## inverse Heusler Fe$_{2}$CoSi
PBEsol results
m$_{spin}$(Fe): 2.59 Bohr magnetons
m$_{spin}$(Co): 1.04 Bohr magnetons

## Fe3P (I-4)
PBEsol results
m$_{spin}$(Fe): 2.05 Bohr magnetons
experiment: ordered moment = 1.84 μB (Fe3P type, for Fe, Fe(II) site, neutron diffraction)